| Compound | Symmetry | Case | Method | Remark | Result |
|---|---|---|---|---|---|
| Ir6SiGe | I-42m | +0.75% uniaxial strain along [001] | r²SCAN | without LO-TO splitting | highest zone-center phonon 408 cm-1 |
| Nb1 Ni1 Sn1 | P6₃/mmc | - | r²SCAN-L | - | density of states within about 0.2 eV of the Fermi level 0.821 states/eV per atom |